First-principles data

AuGa2LaRh in P4/nmm, 197Au Mössbauer effect by r2SCAN -> quadrupole splitting (Au) -0.10 mm/s
CoFeMgO4 in P4_122 by r²SCAN+U -> energy above hull 34 meV/atom, density 4.75 g/cm³
Cl3K6O in R-3c by HSE06 -> calculated least direct gap 1.04 eV
Br12NaPu5 in C2/m by r²SCAN+rVV10 -> mean Bader basin volume (Na) 9.8 Å³, mean Bader basin volume (Pu) 23.9 Å³, mean Bader basin volume (Br) 39.4 Å³
HfP2 in Pnma, p-type carriers by r²SCAN+SOC (remark: The undoped crystal's own electrons and holes change the coefficient by 10 μV/K or more up to 10²¹ per cm³ at 300 K, up to 10²¹ at 600 K and up to 10²¹ at 900 K, and the second set's often at heavier doping and lower temperature too. Those values, of which some even have their sign reversed, hang on the overlap, and on giving electrons and holes the same relaxation time. r2SCAN can close a real gap. HSE06 gives these bands no gap) -> Seebeck coefficient at 600 K (doping 1e+19 per cm³) -2 μV/K, Seebeck coefficient at 600 K (doping 1e+21 per cm³) 3 μV/K
AlCuGeS4 in I-4 by r2SCAN -> rms displacement along one axis at 0 K (Cu) 0.052 Å, rms displacement along one axis at 0 K (Al) 0.052 Å, rms displacement along one axis at 0 K (Ge) 0.041 Å, rms displacement along one axis at 0 K (S) 0.051 Å
reidite (O4SiZr) in I4_1/a, Nb at the Zr position (Nb_Zr), at the defect's most favorable μ limit by r²SCAN with HSE06 band edges -> formation energy with Fermi level in mid gap 0.20 eV
Co7Ni2Ir in C2/m by r2SCAN -> quadrupole coupling size (Ir) 182 MHz, highest NQR line (Ir) 93.7 MHz
Li8TaNb7O24 in R3, Ti on Ta's site by r²SCAN with HSE06 band edges (remark: further charges may be stable) -> transition level above valence band (+2/-1) 1.30 eV
Cu3SeTaTe3 in R3m by GW (G₀W₀@r²SCAN) -> calculated band gap 1.89 eV
KHgPuSe3 in Cmcm by r²SCAN+rVV10 -> quadrupole coupling size (Hg) 179 MHz, highest NQR line (Hg) 91.6 MHz
CoNiZr6 in I4/mmm by r2SCAN -> Curie temperature 232 K, mean field temperature 278 K, Curie Weiss temperature 278 K, magnon bandwidth 158 meV
GaSe(0001) (P6_3/mmc)/BP(111)B (F-43m) by r²SCAN+rVV10 -> work of separation 0.25 J/m², shortest distance across 2.92 Å, interface dipole -0.43 eV
Fe7Si2Y3 in R-3m by r²SCAN+SOC -> magnetic anisotropy constant -0.40 MJ/m³, magnetic anisotropy energy -0.067 meV per magnetic atom
Co2InLa in Pmma by r²SCAN+SOC -> orbital moments (spins along a, La) -0.013 μB, orbital moments (spins along a, In) -0.004 μB, orbital moments (spins along b, La) -0.018 μB
C3H3KO3 in P2_1/c, p-type carriers by r²SCAN+SOC (remark: The holes are so heavy that they may hop rather than move in bands, which the calculation assumes) -> Seebeck coefficient at 900 K (doping 1e+18 per cm³) 822 μV/K, Seebeck coefficient at 900 K (doping 1e+19 per cm³) 623 μV/K, Seebeck coefficient at 900 K (doping 1e+20 per cm³) 424 μV/K, Seebeck coefficient at 900 K (doping 1e+21 per cm³) 223 μV/K
Ba3O5Pu2S2 in Cmcm by r2SCAN -> magnetic moment 0.67 μB per atom
wurtzite-stannite Cu2MgS4Si, r2SCAN-optimized structure by G₀W₀@r²SCAN, plus r²SCAN's shift by spin-orbit coupling -> calculated band gap 3.21 eV; vs measured: band gap = 3.2 eV (orthorhombic)
Cl2F5Fr3Hg2 in I4/mmm by r²SCAN+rVV10 -> field gradient Vzz (Hg) -15.4 ×10²¹ V/m², field gradient's asymmetry (Hg) 0.00, quadrupole coupling size (Hg) 144 MHz, highest NQR line (Hg) 72.1 MHz
BeTe4Zn3 in I-42m by r²SCAN+rVV10 and r²SCAN -> hole polaron mass 0.50 m_e
C26H20N2S6 in P-1 by r²SCAN+rVV10 shifted to the HSE06 gap -> refractive index at 589 nm 1.89
Fe6IrRh5 in Immm, 193Ir Mössbauer effect by r2SCAN -> quadrupole splitting (Ir) -0.11 mm/s
AsFeORa in P4/nmm by r2SCAN -> mean Bader charge (Ra) 1.52 e, mean Bader charge (Fe) 0.63 e, mean Bader charge (As) -0.89 e, mean Bader charge (O) -1.26 e
C2MnO6 in P2_1/c by r²SCAN+U -> rms displacement along one axis at 298 K (Mn) 0.068 Å, rms displacement along one axis at 298 K (C) 0.076 Å, rms displacement along one axis at 298 K (O) 0.091 Å
AuGaZr2 in P4/mmm, 197Au Mössbauer effect by r2SCAN -> quadrupole splitting (Au) -1.80 mm/s, field gradient Vzz (Au) -17.0 ×10²¹ V/m², field gradient's asymmetry (Au) 0.00
Mn3Cr3Te8 in R-3m by r²SCAN+SOC -> orbital moments (spins along c, Cr) 0.019 μB, orbital moments (spins along a, Cr) 0.017 μB
Br6CrH2 in C2/c by r²SCAN+U+rVV10 -> electrons per atom (filled shells, Cr 3d) 4.6, band centre from the valence band top (filled shells, Cr 3d) -2.11 eV, electrons per atom (filled shells, H 1s) 0.5, band centre from the valence band top (filled shells, H 1s) -4.80 eV, electrons per atom (filled shells, Br 4p) 5.2, band centre from the valence band top (filled shells, Br 4p) -1.75 eV
Al4NiPtY2 in Amm2 by r2SCAN -> field gradient Vzz (Pt) 12.3 ×10²¹ V/m², field gradient's asymmetry (Pt) 0.14
Sr4AsSe2 in Cmcm by r²SCAN+rVV10 -> volume 32.9 Å³ per atom
AuLa3Ni in C2/m by r2SCAN -> field gradient Vzz (Au) -19.5 ×10²¹ V/m², field gradient's asymmetry (Au) 0.59
AsAuLa in P6_3/mmc, 197Au Mössbauer effect by r2SCAN -> quadrupole splitting (Au) -0.55 mm/s, field gradient Vzz (Au) -5.21 ×10²¹ V/m², field gradient's asymmetry (Au) 0.00
F8Rb3Zr in I-42m by HSE06 -> calculated band gap 0.21 eV